We ran transition-state theory on optB88-vdW//r²SCAN+rVV10 on the reaction triazole → C2H2N3* + H* (by C-H scission; triazole = 1,2,4-triazole) on bare Mo(110) slab (in-plane cell area 1.12 nm², pressure of the gas 10 Pa) (remark: r2SCAN+rVV10 missed its lab check on sticking probabilities; with estimated vibrations) and found that its common logarithm of the forward reaction rate coefficient (per second, from the adsorbed state) at 250 °C is 6.3.

When the reaction [C5H9O2]* + Hf(NMe2)4 → NMe2* + [C5H9O2]Hf(NMe2)3* (Hf(NMe2)4 = tetrakis(dimethylamido)hafnium) at a full inhibitor layer of pivalic acid (bound by tBuCOOH + OH* → C5H9O2* + H2O; 3.3 per nm²), less one molecule per cell, on amorphous HfO<sub>2</sub> with 6.7×10¹⁴ OH/cm² (in-plane cell area 1.19 nm², pressure of the gas 10 Pa) is calculated with transition-state theory on optB88-vdW//r²SCAN+rVV10 (remark: not checked against measurements; from a constrained structure, not a true saddle; one patch of a glass that a learned potential made; with estimated vibrations), the common logarithm of the forward reaction rate coefficient (per second, from the adsorbed state) at 250 °C is -0.8.

When the reaction O-H* + MoCl5 → O-MoCl4* + HCl at a full inhibitor layer of butylphosphonic acid (bound by BuPO3H2 + OH* → PC4H10O3* + H2O; 5.4 per nm²), less one molecule per cell, on amorphous Al2O3 with 7.2 OH per nm² (1.11 nm² cell, gas at 10 Pa) is calculated with transition-state theory on HSE06-D3(BJ)//r²SCAN+rVV10 (remark: not checked against measurements; from a constrained structure, not a true saddle; one patch of a glass that a learned potential made; the reference layer relaxed to a lower form; the slab has a lower form; the true top may be higher; with estimated vibrations), the common logarithm of the forward reaction rate coefficient (per second, from the adsorbed state) at 400 °C is -8.2.

When the reaction Mo(CO)6 → Mo(CO)5* + CO at a full inhibitor layer of benzotriazole (bound by benzotriazole + NH2* → C6H4N3* + NH3; 3.4 per nm²) on amorphous Si<sub>3</sub>N<sub>4</sub> surface with 4.3 NH<sub>2</sub> nm⁻² and 4.3 NH nm⁻² (in-plane cell area 1.16 nm², pressure of the gas 10 Pa) is calculated with transition-state theory on ωB97M-V//r²SCAN+rVV10 (remark: not checked against measurements; a higher saddle may lie on the way; from a constrained structure, not a true saddle; its edge-sharing tetrahedra may be unusually reactive; one patch of a glass that a learned potential made; the constraint may raise the top; the slab has a lower form; with estimated vibrations), the common logarithm of the forward reaction rate coefficient (per second, from the adsorbed state) at 250 °C is -17.4.

When the reaction O-[C4H12NSi]* + MoOCl4 → O-MoCl4(O[C4H12NSi])* at a full inhibitor layer of bis(dimethylamino)dimethylsilane (bound by SiMe2(NMe2)2 + H* → SiC4H12N* + C2H7N; 2.1 per nm²) on amorphous SiO<sub>2</sub> with 4.1×10¹⁴ OH/cm² (in-plane cell area 1.45 nm², pressure of the gas 10 Pa) is calculated with transition-state theory on optB88-vdW//r²SCAN+rVV10 (remark: not checked against measurements; one patch of a glass that a learned potential made; the adsorbed precursor is ionized, so this holds only at about one per cell; the slab has a lower form; with estimated vibrations), the common logarithm of the forward reaction rate coefficient (per second, from the adsorbed state) at 400 °C is -4.3.

We ran transition-state theory on optB88-vdW//r²SCAN+rVV10 on the reaction [S]* + Mo(PhEt)2 → [S]Mo(PhEt)* + PhEt (Mo(PhEt)2 = bis(ethylbenzene)molybdenum) at a full inhibitor layer of butanethiol (bound by BuSH → C4H9* + S* + ½ H2; 2.7 per nm²) on bare W(110) slab (in-plane cell area 1.48 nm², pressure of the gas 10 Pa) (remark: not checked against measurements; from a constrained structure, not a true saddle; with estimated vibrations) and found that its common logarithm of the forward reaction rate coefficient (per second, from the adsorbed state) at 250 °C is -8.4.

We ran transition-state theory on rev-vdW-DF2//r²SCAN+rVV10 on the reaction Ru(dmbd)(CO)2* + H2 → Ru(dmbd)(CO)(H2)* + CO on amorphous TiO2 with 4.1 OH per nm², carrying the product of Ru(dmbd)(CO)3 → Ru(dmbd)(CO)2* + CO (1.46 nm² cell, gas at 10 Pa) (remark: not checked against measurements; one patch of a glass that a learned potential made; the ligand could probably leave far faster unaided; with estimated vibrations) and found that its common logarithm of the forward reaction rate coefficient (per second, from the adsorbed state) at 250 °C is -3.3.

We ran transition-state theory on optB88-vdW//r²SCAN+rVV10 on the reaction [C4H9S]* + Hf(NEtMe)4 → NEtMe* + [C4H9S]Hf(NEtMe)3 (Hf(NEtMe)4 = tetrakis(ethylmethylamido)hafnium) at a full inhibitor layer of butanethiol (bound by BuSH → C4H9S* + ½ H2; 5.7 per nm²) on bare Ru(0001) (1.57 nm² cell, gas at 10 Pa) (remark: not checked against measurements; a surface atom is drawn up, over an unknown barrier; an inhibitor lifts off the surface, over an unknown barrier; from a constrained structure, not a true saddle; with estimated vibrations) and found that its common logarithm of the forward reaction rate coefficient (per second, from the adsorbed state) at 250 °C is -63.0.

We ran transition-state theory on optB88-vdW//r²SCAN+rVV10 on the reaction GeH4 → GeH3* + H* on Si0.5Ge0.5(100)-(2×1), with one Cl on each dimer atom (1.22 nm² cell, gas at 10 Pa) (remark: r2SCAN+rVV10 missed its lab check on sticking probabilities; one random arrangement of the alloy; with estimated vibrations) and found that its common logarithm of the forward reaction rate coefficient (per second, from the adsorbed state) at 250 °C is -4.6.

When the reaction HfCp(OMe)3 → Hf(OMe)3* + C5H5* (HfCp(OMe)3 = (cyclopentadienyl)trimethoxohafnium) on bare Co(0001) slab (in-plane cell area 0.84 nm², pressure of the gas 10 Pa) is calculated with transition-state theory on rev-vdW-DF2//r²SCAN+rVV10 (remark: this method missed its lab check on sticking probabilities; crowded by its periodic images; the saddle covers only part of the step; the saddle may be that of another motion; with estimated vibrations), the common logarithm of the forward reaction rate coefficient (per second, from the adsorbed state) at 250 °C is 7.2.

When the reaction O-H* + RuO4 → O* and (RuO4·H)* on amorphous MoO<sub>3</sub> with 4.1 × 10¹⁴ OH/cm² (model of Mo native oxide) (in-plane cell area 1.46 nm², pressure of the gas 10 Pa) is calculated with transition-state theory on ωB97M-V//r²SCAN+rVV10 (remark: r2SCAN+rVV10 missed its lab check on sticking probabilities; a lower path may exist; one patch of a glass that a learned potential made; with estimated vibrations), the common logarithm of the forward reaction rate coefficient (per second, from the adsorbed state) at 250 °C is 0.7.

When the reaction [C5H7O2]* + MoCl5 → Cl* + [C5H7O2]MoCl4* at a full inhibitor layer of acetylacetone (enol) (bound by Hacac → C5H7O2* + ½ H2; 3.4 per nm²) on clean TiN(100) (in-plane cell area 1.78 nm², pressure of the gas 10 Pa) is calculated with transition-state theory on optB88-vdW//r²SCAN+rVV10 (remark: not checked against measurements; each molecule is taken to wait as the bound ion; from a constrained structure, not a true saddle; the adsorbed precursor is ionized, so this holds only at about one per cell; with estimated vibrations), the common logarithm of the forward reaction rate coefficient (per second, from the adsorbed state) at 400 °C is -7.0.

We ran transition-state theory on optB88-vdW//r²SCAN+rVV10 on the reaction [C4H10O3P]* + MoCl5 → Cl* + [C4H10O3P]MoCl4* at a full inhibitor layer of butylphosphonic acid (bound by BuPO3H2 → PC4H10O3* + ½ H2; 5.4 per nm²), less one molecule per cell, on bare Cu(111) (1.48 nm² cell, gas at 10 Pa) (remark: not checked against measurements; each molecule is taken to wait as the bound ion; from a constrained structure, not a true saddle; the adsorbed precursor is ionized, so this holds only at about one per cell; the reference layer relaxed to a lower form; the top may be a constrained point on the way into the layer; with estimated vibrations) and found that its common logarithm of the forward reaction rate coefficient (per second, from the adsorbed state) at 400 °C is 2.8.

When the reaction N-H* + Ru(C6H6)(chd) → N-Ru(chd)(C6H6·H)* (Ru(C6H6)(chd) = (benzene)(1,3-cyclohexadiene)ruthenium) on AlN(0001), with NH2 on three in four of the top Al atoms and NH3 on the rest (1.00 nm² cell, gas at 10 Pa) is calculated with transition-state theory on ωB97M-V//r²SCAN+rVV10 (remark: r2SCAN+rVV10 missed its lab check on sticking probabilities; a higher saddle may lie on the way; a lower path may exist; the polar slab has an unscreened field; with estimated vibrations), the common logarithm of the forward reaction rate coefficient (per second, from the adsorbed state) at 250 °C is -24.4.

We ran transition-state theory on optB88-vdW//r²SCAN+rVV10 on the reaction HfCl4 → HfCl3* + Cl* at a full inhibitor layer of ethanol (bound by EtOH → C2H5O* + H*; 5.1 per nm²) on clean C54-TiSi<sub>2</sub>(001) surface (in-plane cell area 1.57 nm², pressure of the gas 10 Pa) (remark: not checked against measurements; from a constrained structure, not a true saddle; the inhibitors move aside, over an unknown barrier; the slab has a lower form; the top may be a constrained point on the way into the layer; with estimated vibrations) and found that its common logarithm of the forward reaction rate coefficient (per second, from the adsorbed state) at 250 °C is 5.4.

When the reaction SiMe3(NMe2) → SiMe3* + NMe2* (with further changes of bonds; SiMe3(NMe2) = (dimethylamino)trimethylsilane) on Cu2O(100) with 5.6 bridging OH per nm² (a model of copper's native oxide) (1.43 nm² cell, gas at 10 Pa) is calculated with transition-state theory on rev-vdW-DF2//r²SCAN+rVV10 (remark: this method missed its lab check on sticking probabilities; with estimated vibrations), the common logarithm of the forward reaction rate coefficient (per second, from the adsorbed state) at 250 °C is -3.6.